r2SCAN meta-GGA run on Sc2Pd2BiSb (Pm) finished: 6p-projected electron count per Bi site in the occupied bands = 3.8, mean energy of the filled bismuth 6p states measured from the valence band edge = -3.34 eV, 5s-projected electron count per Sb site in the occupied bands = 1.6, mean energy of the filled antimony 5s states measured from the valence band edge = -10.29 eV, 5p-projected electron count per Sb site in the occupied bands = 3.9, mean energy of the filled antimony 5p states measured from the valence band edge = -3.53 eV